crystal, symmetry, method, result
Mo₄FeSr₅O₁₅, "P1, triclinic", r²SCAN+U, largest on-site spin moment (sphere-integrated) 3.92 μ_B
URa₂Se₄, "Pbam, orthorhombic", r²SCAN+rVV10, largest on-site spin moment (sphere-integrated) 2.01 μ_B; mean spin-splitting energy over the uppermost 1 eV of the occupied bands 0.001 eV; mean spin splitting ⟨ΔE_s⟩ of the empty bands (lowest 1 eV) 0.002 eV; energy difference E_non-AM − E_AM between the most stable non-altermagnetic and altermagnetic orders 0.1 meV per magnetic atom
Cu₄PdNi₄, "I4/mmm, tetragonal", DFT (r2SCAN), largest on-site spin moment (sphere-integrated) 0.59 μ_B
Mn₉S₈, "Fm3̄m, cubic", DFT (r2SCAN), largest on-site spin moment (sphere-integrated) 4.42 μ_B